According to DD-PBE0 on HSE06 geometries, interstitial O in monoclinic ZrO2 [P21/c] (charge -1, spin 1/2, about C1 symmetry, nucleus: Zr with 7 O at 2.06 to 2.29 Å, 3.19 Å from the atom with the most spin) (remark: this charge is never the stable one; the isotropic part lacks core polarization) has a Zr-91 spin-dipolar hyperfine constant A_dip (A∥ = A_iso + 2A_dip) of 0.22 MHz.